Simulation summary

compound & space group & theory & average interband ε₂ between 800 and 2500 nm \\
\hline
TiIrSe4 & C2/m & r²SCAN+rVV10 & 14 \\
Hf2VCo3 & R-3m & r2SCAN & 41 \\
La2Ir4ZnGa3 & P-4m2 & r2SCAN & 29 \\
Sc2SbS & Pnma & r2SCAN & 16 \\
Zn3Ba2Si4 & C2/m & r2SCAN & 24 \\
Bi2Pd8Sc & C2/m & r2SCAN & 43 \\
Al8Fe4Ce & I4/mmm & r2SCAN & 42 \\
Ag2Cu5 & C2/m & r2SCAN & 11 \\
FeTiSi2 & Pbam & r2SCAN & 36 \\
Cu4Mg & I4/m & r2SCAN & 24 \\
Rh2LaGe2 & I4/mmm & r2SCAN & 25 \\
CuVGe2 & P4/nmm & r2SCAN & 29 \\
Co4NbYB4 & P4/mmm & r2SCAN & 29 \\
Ru3FeV2 & P4/mmm & r2SCAN & 41 \\
AuRhTa2 & P4mm & r2SCAN & 32 \\
Sn4AgNiSr2 & Amm2 & r2SCAN & 22 \\
CoNi3P2 & Ibam & r2SCAN & 30 \\
HfMnPt2 & P4/mmm & r2SCAN & 37 \\
AlIrLa & Pnma & r2SCAN & 24 \\
Ni2La2Ge & Immm & r2SCAN & 34 \\
NiZr6C4 & Cmcm & r2SCAN & 34 \\
TaIrCu & Imm2 & r2SCAN & 19 \\
YRhIn & Pnma & r2SCAN & 36 \\
Pd8Sn2Te & I4/mmm & r2SCAN & 40 \\
SnInF6 & Fm-3m & r2SCAN & 0.09 \\
AuAg3Mg & Cmcm & r2SCAN & 40 \\
AuPt3CaB & P6/mmm & r2SCAN & 32 \\
ScZr2P2 & P4/mbm & r2SCAN & 31 \\
GaPd3Li & Cmcm & r2SCAN & 29 \\
TlHg3Ba4 & I4/mmm & r2SCAN & 28 \\
Sc6Sb2Te3Se & C2/m & r2SCAN & 15 \\
PtCoBa2N & P4/mmm & r2SCAN & 12 \\